DFT results

## ZnNi$_{4}$O$_{5}$ [Immm]
r2SCAN+U results
1D u$_{rms}$(Zn) at 298 K: 0.069 angstrom
1D u$_{rms}$(Ni) at 298 K: 0.061 angstrom
1D u$_{rms}$(O) at 298 K: 0.070 angstrom

## SiSF$_{2}$ [Pnna]
r2SCAN+rVV10 results
remark: has imaginary modes; without LO-TO splitting
highest-frequency Γ mode without LO–TO splitting: 969 1/cm